Simulation summary

Task: estimate the DD-PBE0 on HSE06 geometries result for the Pd_Ti defect in rutile TiO2 (charge -1, spin 1/2, about D2h symmetry, nucleus: Ti with 6 O at 1.87 to 2.00 Å, 3.58 Å from the atom with the most spin, mean of 4 alike) (remark: not checked against measurements).
Answer: quadrupole coupling eQVzz/h of ⁴⁷Ti -27.6 MHz

Q: What does hybrid DFT (HSE06) give for the Ti_Hf-H_i complex in ferroelectric orthorhombic HfO2 (charge -3, spin 1, about C1 symmetry, nucleus: Ti with 7 O at 2.18 to 2.41 Å, part of the defect and with the most spin) (remark: not checked against measurements; the electron may be partly the host's own; the sign means little, as η is near 1)?
A: The quadrupole coupling eQVzz/h of ⁴⁷Ti is -26.2 MHz and the field-gradient asymmetry η is 0.93.